When HgAlBr4 in P-1 is calculated with DD-r2SCANH, the calculated smallest direct gap is 4.391 eV. When CdI2-type SiS2 in P-3m1 (shear strain of +6.75% between the [0001] and [11-20] directions) is calculated with PET-OMAD-S+D3(BJ) (machine-learned potential), the energy relative to the unstrained cell is 3.841 meV/atom and the shear stress is 0.988 GPa. When SrCF in C2/m ((001)-plane biaxial strain: -4.5%, cell clamped out of plane) is calculated with GW (G0W0 from HSE06), the calculated smallest direct gap is 6.669 eV. When HfZr3Se6Te2 in P3m1 (at 4.5 GPa) is calculated with rev-vdW-DF2, the volume is 23.6 Å³ per atom. We ran PBEsol on MgCd2F6 in P-31m (fixed MgZn2F6 cell) and found that its mean distance to the nearest neighbour is 1.947 Å and its mean distance from the Cd site to its 6 nearest neighbours is 2.136 Å. We ran r²SCAN on Nb4PbGaC2 in P-6m2 and found that its volume is 15.5 Å³ per atom. When MgCd5S4Te2 in P3m1 is calculated with BEEF-vdW, the lowest optical phonon at the zone centre (negative if imaginary) is 19.19 cm⁻¹. We ran mBEEF on Cu2HgSnS3Te in Cm (remark: doubtful: the average over energy may be far from the value at the Fermi level itself, and can even change the other way) and found that its density of states within about 0.2 eV of the Fermi level is 0.039 states/eV per atom. We ran rVV10 on Os2Fe4GaSn in Amm2 (+2.4% biaxial strain in the (010) plane) and found that its density of states within about 0.2 eV of the Fermi level is 0.988 states/eV per atom, its spin polarisation near the Fermi level is -5.49 % and its largest spin moment on one atom is 2.254 μB. When B2 TiRu in Pm-3m (+6.75% shear strain between [110] and [001]) is calculated with AM05, the density of states within about 0.2 eV of the Fermi level is 0.255 states/eV per atom, the mean Fermi velocity is 7.312 10⁵ m/s, the energy relative to the unstrained cell is 18.57 meV/atom and the shear stress is 6.377 GPa. We ran mBEEF on C10H6I2N2O4 in P-1 (remark: doubtful: it includes the strain energy of another functional's geometry) and found that its formation energy is -0.28 eV per atom. When Hf3Ir in Pm-3n is calculated with SOGGA, the lowest optical phonon at the zone centre (negative if imaginary) is 58.20 cm⁻¹. We ran HSE06 on Hf2Zr7C6 in P1 and found that its density of states within about 0.4 eV of the Fermi level is 0.383 states/eV per atom. We ran r²SCAN on RhPtNiGa in F-43m and found that its net magnetic moment is 0.29 μB per atom. We ran r²SCAN on In3Ga4AlAs8 in Pm and found that its shortest distance from In to its first shell of neighbours is 2.585 Å and its longest distance from In to its first shell of neighbours is 2.638 Å. When Na2BePbP2 in P3m1 ((0001) plane strained biaxially by -1%) is calculated with HSE06, the calculated band gap is 0.75 eV. We ran PBEsol on Fe4Ni2GaSn in P-4m2 and found that its net magnetic moment is 1.22 μB per atom. When RbMgSb in P4/nmm is calculated with PBEsol, the formation energy is -0.58 eV per atom. We ran HSEsol on CuAgGeS3 in Cm and found that its calculated smallest direct gap is 0.581 eV. We ran PBEsol on Ca3Nb2TiO9 in P-3m1 and found that its volume is 12.2 Å³ per atom. When B2 PdAl in Pm-3m (+0.5% strain applied along the [111] axis) is calculated with rMS-RPBEl, the density of states within about 0.2 eV of the Fermi level is 0.313 states/eV per atom, the mean Fermi velocity is 10.56 10⁵ m/s, the energy relative to the unstrained cell is 0.241 meV/atom and the uniaxial stress, positive in tension is 1.133 GPa. When CdRu2P in Cmcm is calculated with MACE-MPA-0 (machine-learned potential) (remark: doubtful: it relaxed to a cell whose proportions differ from the given one's by over 8%), the formation energy is -0.29 eV per atom. We ran r²SCAN on SrIn in R-3m (initial symmetry R-3m) and found that its elastic constant C13 is 15.66 GPa, its elastic constant C33 is 25.39 GPa, its elastic constant C44 is 24.85 GPa, its Poisson's ratio (Hill average) is 0.231, its longitudinal speed of sound in a polycrystal is 3.111 km/s and its transverse speed of sound in a polycrystal is 1.839 km/s. We ran HSE06+D3 on Hf4ZrS6Se4 in P3m1 (remark: doubtful: the result may have an error that comes from the set-up or the analysis) and found that its mean electron effective mass is 0.62 electron masses.